Computed values

DFT-r2SCAN predicts that Sr2AgAuP2 [P-6m2] has a formation energy of -0.97 eV atom⁻¹.
DFT-r2SCAN predicts that Ti11Ni4Zn9 [Cmmm] has a formation energy of -0.32 eV atom⁻¹.
DFT-r2SCAN gives Y3Mg2Ir2PdZn [Amm2] a formation energy of -0.73 eV atom⁻¹.
DFT-r2SCAN predicts that Sc6Pt5Ge [P2/m] has a formation energy of -1.20 eV atom⁻¹.
DFT-r2SCAN predicts that Sr2YAsO6 [R-3] has a formation energy of -2.85 eV atom⁻¹.
DFT-r2SCAN predicts that HfNiCu [I4mm] has a formation energy of -0.33 eV atom⁻¹.
DFT-r2SCAN gives Ca3AgSn [Cmcm] a formation energy of -0.47 eV atom⁻¹.
DFT-r2SCAN predicts that Mg5Ge2Bi2 [Cmce] has a formation energy of -0.19 eV atom⁻¹.